| Crystal | Case | Theory | Remark | Result |
|---|---|---|---|---|
| Al-site Mg at the [1-10] symmetric tilt Σ3 (112) grain boundary in CsCl-type RuAl | one solute atom per 0.87 nm² | GGA-PBEsol | not checked against measurements | segregation energy from a substitutional site in bulk RuAl (negative if bound) (most stable site) -0.31 eV |
| S substituting for Ru at the RuAl(110)/Ti-terminated TiN(111) coincidence interface | substituting on the most open Ru site, one solute atom per 1.64 nm², matched at 13:21 surface cells, rotated by 11.3°, TiN strained by 1.7% and -1.2% | r2SCAN meta-GGA | not checked against measurements; an idealized interface, with no sites tried inside the TiN | segregation energy from a substitutional site in bulk RuAl (negative if bound) -1.36 eV |
| S substituting for Ru at the metastable form of the coincidence interface of RuAl(110) with O-terminated α-quartz SiO2(0001) | one solute atom per 1.26 nm², matched at 10:6 surface cells, rotated by 0°, SiO2 strained by 1.1% and -1% | r2SCAN meta-GGA | not checked against measurements; an idealized interface, with no sites tried inside the SiO2; the partner has distorted; the clean interface may be only metastable; a lower, rearranged form isn't counted; the host has moments that may be an artifact; the interface was relaxed in a higher electronic state | segregation energy from a substitutional site in bulk RuAl (negative if bound) (most stable site) -4.26 eV |